Q: What does DFT (PBEsol) give for SnSc₂N (Immm)?
A: The E_form is -0.77 eV per atom.

Q: What does r2SCAN meta-GGA give for Y4ZrCu (P4/mmm)?
A: The E_form is -0.02 eV per atom.

Task: estimate the PET-OMAD-S (machine-learned potential) result for NbSi₄C₅ (I4̄m2).
Answer: E_form -0.08 eV per atom

Task: estimate the BEEF-vdW result for Sn2SiGeSe8 (P-1).
Answer: E_form -0.23 eV per atom